Computed values

Compound, System, Method, Remark, Mg 2p3/2 XPS binding energy referred to the vacuum level of the surface before adsorption and calibrated to a single measured peak [eV]
bare MgO(100) surface, "surface Mg atom (bonded to 5 O, and to O of the adsorbate; level with the adsorbate-free surface's top heavy atom; one of 3 alike) beside intact adsorbed W(CO)6, coverage 0.71 per nm²", PBEsol ΔSCF on r²SCAN+rVV10 geometries, "its lab check passed, but had no case like this; its calibration, in a metal, may not carry over", 53.63